DFT results

According to r²SCAN, Ru replacing Co at the commensurate interface of B20 CoSi(001) with O-terminated α-quartz SiO₂(0001) (substituting on the most open Co site, one solute atom per 1.54 nm², matched at 8:7 surface cells, rotated by 0°, SiO2 strained by 2.9% and 1.8%) (remark: not checked against measurements; an idealized interface, with no sites tried inside the SiO2; the partner has distorted; r2SCAN probably overstates its magnetism; the host has moments that may be an artifact; the interface was relaxed in a higher electronic state) has a segregation energy from a substitutional site in bulk CoSi (negative if bound) of -0.24 eV. At the r²SCAN level, Mn substituting for Si at the coincidence interface of B20 CoSi(001) with Ti-terminated TiN(111) (substituting for Si 1.0 Å from the interface plane, one solute atom per 1.15 nm², matched at 6:15 surface cells, rotated by 0°, TiN strained by 1.5% and -2.4%) (remark: not checked against measurements; an idealized interface, with no sites tried inside the TiN; r2SCAN probably overstates its magnetism; the host has moments that may be an artifact; the interface was relaxed in a higher electronic state) shows a segregation energy from a substitutional site in bulk CoSi (negative if bound) of -0.21 eV.